Calculated properties

monoclinic Al7N8Y (Cm); r²SCAN with independent particles and HSE06's gap, at 589 nm; birefringence at 589 nm, if that lies below the direct gap: 0.014; refractive index at 589 nm, if that lies below the direct gap: 2.13
rhombohedral O6VY3 (R-3); r²SCAN with independent particles and HSE06's gap, at 589 nm; birefringence at 589 nm, if that lies below the direct gap: 0.026; refractive index at 589 nm, if that lies below the direct gap: 1.93